We ran RPBE//rev-vdW-DF2 on cyclo[C(C(CH3)2)CHCHC(CH3)(O)CHCH] adsorbed on Ru(10-11) (remark: the same calculation in rev-vdW-DF2 missed its lab check) and found that its E_form (ref. CH4(g), H2O(g), H2(g)) is 10.68 eV.
When O adatom on Mo(110) precovered with 6.2 O atoms per nm² (slab area 1.12 × 10⁻¹⁴ cm² per cell) is calculated with RPBE//rev-vdW-DF2 (remark: the same calculation in rev-vdW-DF2 missed its lab check on clean surfaces), the formation energy (reference species: H2O(g), H2(g)) is -1.01 eV and the adsorption energy difference from the bare surface (positive if weaker) is 0.40 eV.
When F_O in a-InGaZnO4 (cooling rate 3 K/ps) (averaged over sites, E_F = CBM, ½F2 and ½O2 references) is calculated with HSE (remark: a learned potential made the glass; not checked against measurements; some sites trap no further electrons; some of its traps are shallow in r2SCAN, and may ionise in a larger cell), the formation energy at charge -1 is 0.68 eV.